First-principles data

Compound; Symmetry; Case; Functional; Result
alpha-Zn2V2O7; C2/c; -; GGA-PBEsol; "frequency of the lowest Γ-point optical mode (negative values denote imaginary frequencies) 72.30 cm-1; orientationally averaged electronic relative permittivity εr,∞ 4.477; polarization-averaged long-wavelength refractive index 2.116"
Ag₂ZnPbS₄; I4̄2m, tetragonal; at a pressure of 3 GPa; HSE; frequency of the lowest Γ-point optical mode (negative values denote imaginary frequencies) 38.90 cm-1
InGaAl3Sb5; Imm2; -; r²SCAN; frequency of the lowest Γ-point optical mode (negative values denote imaginary frequencies) 41.60 cm-1
Mg2SnSiAs4; I-4; -; HSE; frequency of the lowest Γ-point optical mode (negative values denote imaginary frequencies) 75.18 cm-1
CaZr₂SeO₈; Cmmm, orthorhombic; -; HISS; frequency of the lowest Γ-point optical mode (negative values denote imaginary frequencies) 106.5 cm-1
Zn3Sc2O6; R3m; -; r²SCAN; "frequency of the lowest Γ-point optical mode (negative values denote imaginary frequencies) 64.65 cm-1; lattice thermal conductivity (κxx + κyy + κzz)/3 at room temperature 11.05 W/m·K; phonon thermal conductivity perpendicular to the c-axis at room temperature 13.20 W/m·K; isotopically pure lattice thermal conductivity κ_pure at room temperature, averaged over x, y and z 11.36 W/m·K"
Ti₇MnGe₄; C2/m, monoclinic; -; PET-OMAD-S (machine-learned potential); frequency of the lowest Γ-point optical mode (negative values denote imaginary frequencies) -27.27 cm-1
In₃AlS₆; Cm, monoclinic; -; r2SCAN+D3(BJ); frequency of the lowest Γ-point optical mode (negative values denote imaginary frequencies) -37.40 cm-1
Sr2AgAuCu2Si4; C222; -; SevenNet-l3i5 (machine-learned potential); frequency of the lowest Γ-point optical mode (negative values denote imaginary frequencies) 36.80 cm-1
HfTi₂SnC₄; P3m1, trigonal; -; BEEF-vdW; frequency of the lowest Γ-point optical mode (negative values denote imaginary frequencies) 71.62 cm-1
BaZnCu₂P₂; P3̄m1, trigonal; -; PET-OMat-S (machine-learned potential); frequency of the lowest Γ-point optical mode (negative values denote imaginary frequencies) 39.41 cm-1
Zn₂SnSiAs₄; I4̄2m, tetragonal; -; r²SCAN; frequency of the lowest Γ-point optical mode (negative values denote imaginary frequencies) 71.50 cm-1
HfGeO₄ (hafnium germanate); Pmn2₁, orthorhombic; -; r²SCAN; frequency of the lowest Γ-point optical mode (negative values denote imaginary frequencies) 93.19 cm-1
AcSBr; P4/nmm; -2.4% uniaxial strain along [001]; r²SCAN; "frequency of the lowest Γ-point optical mode (negative values denote imaginary frequencies) 64.30 cm-1; orientationally averaged electronic relative permittivity εr,∞ 4.465; polarization-averaged long-wavelength refractive index 2.113; birefringence (ne − no) -0.097"
MgCN₂ (magnesium cyanamide); R3̄m, rhombohedral; +1% (0001) biaxial strain; r²SCAN; "frequency of the lowest Γ-point optical mode (negative values denote imaginary frequencies) 255.6 cm-1; orientationally averaged electronic relative permittivity εr,∞ 3.197; polarization-averaged long-wavelength refractive index 1.788; birefringence (ne − no) 0.503"
Ba2AuO2Br; R-3m; -; GGA-PBEsol; "frequency of the lowest Γ-point optical mode (negative values denote imaginary frequencies) 42.06 cm-1; orientationally averaged electronic relative permittivity εr,∞ 3.929; polarization-averaged long-wavelength refractive index 1.982; birefringence (ne − no) 0.014"
AuPt₂Zn; P4/mmm, tetragonal; -; PET-OMat-S (machine-learned potential); frequency of the lowest Γ-point optical mode (negative values denote imaginary frequencies) 81.91 cm-1
SiGe₇; P4̄m2, tetragonal; -; GFN1-xTB (tight binding); frequency of the lowest Γ-point optical mode (negative values denote imaginary frequencies) 56.38 cm-1
SrCd₂F₆; P3̄1m, trigonal; -; LDA; "frequency of the lowest Γ-point optical mode (negative values denote imaginary frequencies) 52.16 cm-1; orientationally averaged electronic relative permittivity εr,∞ 2.423; polarization-averaged long-wavelength refractive index 1.557; birefringence (ne − no) -0.059"
CSi₃; P6̄m2, hexagonal; +0.75% (0001) biaxial strain; PET-OMat-S (machine-learned potential); frequency of the lowest Γ-point optical mode (negative values denote imaginary frequencies) -31.92 cm-1
YScSbAsO₈; I4̄m2, tetragonal; -; GGA-PBEsol; "frequency of the lowest Γ-point optical mode (negative values denote imaginary frequencies) 61.51 cm-1; orientationally averaged electronic relative permittivity εr,∞ 4.147; polarization-averaged long-wavelength refractive index 2.037; birefringence (ne − no) 0.148"
La₂Ru₄ZnGe₃; P4̄m2, tetragonal; -; MACE-MPA-0 (machine-learned potential); frequency of the lowest Γ-point optical mode (negative values denote imaginary frequencies) -28.34 cm-1
Sr2ScNbO6; C2/m; +3.6% shear strain between [001] and [010]; r²SCAN; "frequency of the lowest Γ-point optical mode (negative values denote imaginary frequencies) 21.76 cm-1; orientationally averaged electronic relative permittivity εr,∞ 4.519; polarization-averaged long-wavelength refractive index 2.126"
LiFeHf₂O₆; R3, rhombohedral; -; MACE-MPA-0 (machine-learned potential); frequency of the lowest Γ-point optical mode (negative values denote imaginary frequencies) 107.5 cm-1
Sc₃Ni₂Zn; P4/mmm, tetragonal; +2.4% (100) biaxial strain; GGA-PBEsol; frequency of the lowest Γ-point optical mode (negative values denote imaginary frequencies) 91.42 cm-1
antifluorite Li2Te; Fm-3m; -1.5% biaxial strain in the (001) plane, other dimensions held; r2SCAN+D3(BJ); "frequency of the lowest Γ-point optical mode (negative values denote imaginary frequencies) 280.8 cm-1; orientationally averaged electronic relative permittivity εr,∞ 4.648; polarization-averaged long-wavelength refractive index 2.156; birefringence (ne − no) 0.007"
Ag₂ZnTiTe₄; I4̄, tetragonal; -; BEEF-vdW; frequency of the lowest Γ-point optical mode (negative values denote imaginary frequencies) 28.58 cm-1
MoAs₂ (molybdenum diarsenide); C2/m, monoclinic; +1.6% (001) biaxial strain; GGA-PBEsol; frequency of the lowest Γ-point optical mode (negative values denote imaginary frequencies) 136.8 cm-1
K2Li4BiAs; Pmm2; -; GGA-PBEsol; frequency of the lowest Γ-point optical mode (negative values denote imaginary frequencies) 61.48 cm-1
wurtzite cadmium oxide; P6₃mc, hexagonal; (101̄0) in-plane biaxial strain of +4.5%, no out-of-plane cell relaxation; LDA; frequency of the lowest Γ-point optical mode (negative values denote imaginary frequencies) 59.52 cm-1
SnGe₃Si₆; I4̄m2, tetragonal; -3% strain applied along the [110] axis; GGA-PBEsol; frequency of the lowest Γ-point optical mode (negative values denote imaginary frequencies) 61.08 cm-1
BaMgCu₂Si₂; P3̄m1, trigonal; -; GGA-PBEsol; "frequency of the lowest Γ-point optical mode (negative values denote imaginary frequencies) 87.51 cm-1; 300 K lattice-scattering resistivity in the basal plane 19.99 μΩ·cm; c-axis resistivity due to electron-phonon scattering at room temperature 39.60 μΩ·cm; electron-phonon coupling parameter 0.460; electronic mean free path ℓ at room temperature 6.473 nm"